When AgAlMg2Te4 [I-42m, #121] is calculated with PBEsol, the Debye temperature ΘD from the average sound velocity is 183.5 K.
We ran PBEsol on GeLi2MgTe4 [I-4, #82] and found that its Debye temperature ΘD from the average sound velocity is 155.2 K.
When Al5Nb3 [Fmm2, #42] is calculated with PBEsol, the Debye temperature ΘD from the average sound velocity is 419.9 K.
When ZnSiO3 (zinc metasilicate) [R3c, #161] is calculated with PBEsol, the Debye temperature ΘD from the average sound velocity is 831.4 K.
When BaO4SnSr [Cmcm, #63] is calculated with PBEsol, the Debye temperature ΘD from the average sound velocity is 401.4 K.
When KBeSb [P-6m2] is calculated with vdW-DF2, the Debye temperature ΘD from the average sound velocity is 274.9 K.
We ran PBEsol on AgGaNi2 [I4/mmm, #139] and found that its Debye temperature ΘD from the average sound velocity is 320.6 K.
When Cd2Mg2S5Zn [I-4m2, #119] is calculated with PBEsol, the Debye temperature ΘD from the average sound velocity is 275.6 K.
We ran PBEsol on La2Se3 (lanthanum(III) selenide) [C2/m, #12] and found that its Debye temperature ΘD from the average sound velocity is 199.8 K. Experiment gives La2Se3 (Th3P4-defect structure, I-43d) a Debye temperature of 240 K.
We ran PBEsol on NbSbTi [I4mm, #107] and found that its Debye temperature ΘD from the average sound velocity is 404.2 K.
When Ir3Ru [Pmmm, #47] is calculated with PBEsol, the Debye temperature ΘD from the average sound velocity is 483.6 K.
We ran PBEsol on AuRh2Zn3 [Cmmm, #65] and found that its Debye temperature ΘD from the average sound velocity is 338.7 K.
We ran PBEsol on PbCaF4 [P4/mmm] and found that its Debye temperature ΘD from the average sound velocity is 308.8 K.
When Ga5NP3As [Imm2] is calculated with PET-OMAD-S (machine-learned potential), the Debye temperature ΘD from the average sound velocity is 400.4 K.
We ran PBEsol on Ta4Pd5Au [Cmmm] and found that its Debye temperature ΘD from the average sound velocity is 310.4 K.
We ran HSE03 on AsBePSn [I212121, #24] and found that its Debye temperature ΘD from the average sound velocity is 396.8 K.
When Rb2CuBi [Cmcm] is calculated with PBEsol, the Debye temperature ΘD from the average sound velocity is 110.8 K.
We ran PBEsol on NaGeP [P3m1] and found that its Debye temperature ΘD from the average sound velocity is 337.8 K.
When Ga6S2Sb3Se [C2/m, #12] is calculated with PET-OMAD-S (machine-learned potential), the Debye temperature ΘD from the average sound velocity is 198.2 K.
We ran WC on CaSeSrTe [R3m, #160] and found that its Debye temperature ΘD from the average sound velocity is 260.6 K.
When AgPd10Zn [C2/m, #12] is calculated with PBEsol, the Debye temperature ΘD from the average sound velocity is 295.1 K.
When BaO2PdSeSr [I4/mmm, #139] is calculated with PBEsol, the Debye temperature ΘD from the average sound velocity is 278.9 K.
We ran LDA on Ag2CdGeS2Te2 [Fmm2, #42] and found that its Debye temperature ΘD from the average sound velocity is 183.2 K.
We ran PBEsol on Ge2NiPtTi2 [R3m, #160] and found that its Debye temperature ΘD from the average sound velocity is 386.6 K.
We ran PET-OMat-S (machine-learned potential) on Ag4V [C2/m, #12] and found that its Debye temperature ΘD from the average sound velocity is 229.5 K.
When Pb7STe6 [R-3m, #166] is calculated with PBEsol, the Debye temperature ΘD from the average sound velocity is 189.2 K.
We ran LDA on H4SY2 [R-3m, #166] and found that its Debye temperature ΘD from the average sound velocity is 575.9 K.
We ran HSE06 on Al4As2InP3 [I-4m2, #119] and found that its Debye temperature ΘD from the average sound velocity is 419.8 K.
We ran PBEsol on InO2Y [R-3m, #166] and found that its Debye temperature ΘD from the average sound velocity is 329.9 K.
We ran r²SCAN on In2Se5 [I4/m, #87] and found that its Debye temperature ΘD from the average sound velocity is 195.1 K.
When Ag2AlBS4 [I-4] is calculated with PBEsol, the Debye temperature ΘD from the average sound velocity is 299.1 K.
We ran HSE06 on Ag2LaLi [R-3m, #166] and found that its Debye temperature ΘD from the average sound velocity is 191.3 K.